First-principles data

According to GGA-PBEsol, hexagonal Mn$_7$P$_4$ (P$\bar{6}$m2, #187) has a DOS near E$_F$ (about ±0.4 eV) of 0.825 states/eV per atom, an electron spin polarization in an energy window around E$_F$ of 1.28 % and a highest spin magnetic moment among all atomic sites of 3.456 Bohr magnetons.

At the GFN1-xTB (tight binding) level, trigonal Ti$_2$S$_3$ (P$\bar{3}$1c, #163) shows a DOS near E$_F$ (about ±0.4 eV) of 2.430 states/eV per atom.

According to optB88-vdW, $\mathrm{Ag_{Mg}}$ (next to 1 Bi, 1 In and 10 Mg) in hexagonal Mg$_{14}$InBi (P$\bar{6}$m2, #187) (1 out of 42) (remark: doubtful) has a DOS near E$_F$ (about ±0.4 eV) of 0.415 states/eV per atom.

According to LDA, As substituting for S (next to 2 Mo and 1 V) in ZrMo2VS8 (Pmm2) (1 in 16) has a DOS near E$_F$ (about ±0.4 eV) of 0.608 states/eV per atom.

According to GGA-PBEsol, $\mathrm{Cd_{Al}}$ (5-fold site) in tetragonal BaAl$_4$ (I4/mmm, #139) (biaxial ε$_∥$ = -1.5% on (001), doping level 1/20) has a DOS near E$_F$ (about ±0.4 eV) of 0.284 states/eV per atom.

At the LDA level, $\mathrm{Zn_{Au}}$ (next to 6 Al and 3 Sc) in hexagonal ScAuAl (P$\bar{6}$2c, #190) (1 out of 12) shows a DOS near E$_F$ (about ±0.4 eV) of 0.437 states/eV per atom.

According to rVV10, $\mathrm{N_{S}}$ (site 1 of 3) in monoclinic PdNb$_2$S$_6$ (C2/m, #12) (1 out of 18) has a DOS near E$_F$ (about ±0.4 eV) of 0.245 states/eV per atom.

At the HSE level, $\mathrm{Mg_{In}}$ in monoclinic Hf$_5$NbIn$_2$ (C2/m, #12) (1 out of 8) shows a DOS near E$_F$ (about ±0.4 eV) of 0.601 states/eV per atom.

At the LDA level, tetragonal VNi$_6$In (P4/mmm, #123) (remark: doubtful: the average over energy may be far from the value at the Fermi level itself, and can even change the other way) shows a DOS near E$_F$ (about ±0.4 eV) of 0.694 states/eV per atom.

According to r2SCAN+D3(BJ)-ATM, A15 Nb$_3$Au has a DOS near E$_F$ (about ±0.4 eV) of 1.133 states/eV per atom.

At the LDA level, $\mathrm{Sn_{Al}}$ (site 2 of 3) in hexagonal MoAl$_5$ (P6$_3$22, #182) (1 out of 30) shows a DOS near E$_F$ (about ±0.4 eV) of 0.202 states/eV per atom.

According to MGGAC, hexagonal Mn (P6/mmm, #191) has a DOS near E$_F$ (about ±0.4 eV) of 1.194 states/eV per atom.

At the GAM level, rhombohedral CoCu$_5$Sn$_6$ (R$\bar{3}$, #148) shows a DOS near E$_F$ (about ±0.4 eV) of 0.458 states/eV per atom.

According to TM, $\mathrm{V_{Ir}}^{×}$ in cubic ZrIrCo$_4$ (F$\bar{4}$3m, #216) (24 atoms/cell) has a DOS near E$_F$ (about ±0.4 eV) of 1.081 states/eV per atom, an electron spin polarization in an energy window around E$_F$ of -49.81 %, a total magnetic moment per cell of 23.11 Bohr magnetons and a highest spin magnetic moment among all atomic sites of 1.567 Bohr magnetons.

At the r²SCAN level, neutral antisite vanadium on the Hf sublattice in trigonal HfV$_3$Ga$_2$N$_2$ (P3m1, #156) (32 atoms/cell) shows a DOS near E$_F$ (about ±0.4 eV) of 0.675 states/eV per atom.

According to HSE, orthorhombic Ba$_2$AgZn$_3$ (Fmmm, #69) has a DOS near E$_F$ (about ±0.4 eV) of 0.616 states/eV per atom.

According to WC, rhombohedral CrRu$_2$Sn (R$\bar{3}$m, #166) (remark: doubtful: the average over energy may be far from the value at the Fermi level itself, and can even change the other way) has a DOS near E$_F$ (about ±0.4 eV) of 0.500 states/eV per atom.

According to r2SCAN-L, IrBi3O7 (Cmcm) has a DOS near E$_F$ (about ±0.4 eV) of 0.355 states/eV per atom.

According to r²SCAN, $\mathrm{Pb_{Cu}}$ (site 1 of 2) in tetragonal Cu$_3$AsS$_4$ (I$\bar{4}$2m, #121) (1 out of 15) has a DOS near E$_F$ (about ±0.4 eV) of 0.212 states/eV per atom.

At the N12 level, orthorhombic TaFeAs (Pnma, #62) shows a DOS near E$_F$ (about ±0.4 eV) of 0.572 states/eV per atom.

At the r2SCAN+SOC level, $\mathrm{Cu_{Rh}}$ (site 2 of 3) in orthorhombic La$_2$ScRh$_4$Si$_3$ (C222, #21) (1 out of 12) shows a DOS near E$_F$ (about ±0.4 eV) of 0.594 states/eV per atom.

According to GGA-PBEsol, $\mathrm{Zr_{Y}}$ (6-fold site) in rhombohedral Y$_7$FeI$_{12}$ (R$\bar{3}$, #148) (1 out of 14) has a DOS near E$_F$ (about ±0.4 eV) of 0.483 states/eV per atom, an electron spin polarization in an energy window around E$_F$ of -26.85 %, a total magnetic moment per cell of 1.002 Bohr magnetons and a highest spin magnetic moment among all atomic sites of 1.041 Bohr magnetons.

According to HSE, $\mathrm{V_{Zn}}^{×}$ (next to 4 Ir and 8 Zn) in tetragonal Ir$_2$CuZn$_5$ (I4/mmm, #139) (32 atoms/cell) has a DOS near E$_F$ (about ±0.4 eV) of 0.261 states/eV per atom.

At the GGA-PBEsol level, $\mathrm{Pd_{Cu}}$ in L12-ordered Au$_3$Cu (dopant: Pd, 12.5%) shows a DOS near E$_F$ (about ±0.4 eV) of 0.302 states/eV per atom.

According to r2SCAN+SOC, $\mathrm{V_{Ru}}^{×}$ in tetragonal RuCu$_3$Zn$_4$ (P4/mmm, #123) (32 atoms/cell) has a DOS near E$_F$ (about ±0.4 eV) of 0.352 states/eV per atom.

At the AM05 level, $\mathrm{Mn_{Pt}}$ in cubic Pt$_3$Al (Pm$\bar{3}$m, #221) (1 out of 24) shows a DOS near E$_F$ (about ±0.4 eV) of 0.551 states/eV per atom, an electron spin polarization in an energy window around E$_F$ of 9.96 %, a total magnetic moment per cell of 4.101 Bohr magnetons and a highest spin magnetic moment among all atomic sites of 3.629 Bohr magnetons.

At the HSE level, $\mathrm{V_{Ir}}^{×}$ (4-fold site) in hexagonal ScIr$_6$Si$_4$ (P$\bar{6}$m2, #187) (33 atoms/cell) shows a DOS near E$_F$ (about ±0.4 eV) of 0.220 states/eV per atom.

At the r2SCAN+rVV10 level, trigonal SrFeCr$_2$O$_8$ (P$\bar{3}$m1, #164) shows a DOS near E$_F$ (about ±0.4 eV) of 0.256 states/eV per atom, an electron spin polarization in an energy window around E$_F$ of -99.23 % and a highest spin magnetic moment among all atomic sites of 3.784 Bohr magnetons.

According to SCAN, a neutral Ge-on-B antisite in Nb2BGe (P63/mmc) (32-atom cell) (remark: doubtful) has a DOS near E$_F$ (about ±0.4 eV) of 0.438 states/eV per atom.

At the vdW-DF2 level, orthorhombic Hf$_2$ZrNi$_4$Si$_4$ (Immm, #71) shows a DOS near E$_F$ (about ±0.4 eV) of 0.427 states/eV per atom.

At the OFR2 level, $\mathrm{Co_{Ni}}$ in tetragonal ordered PtNiGe$_{0.5}$Si$_{0.5}$ (P4mm, #99) (1 out of 8) shows a DOS near E$_F$ (about ±0.4 eV) of 0.238 states/eV per atom.

According to GGA-PBEsol, $\mathrm{As_{Bi}}$ (site 1 of 2) in monoclinic BaBiO$_3$ (C2/m, #12) (dopant: As, 12.5%) has a DOS near E$_F$ (about ±0.4 eV) of 0.046 states/eV per atom.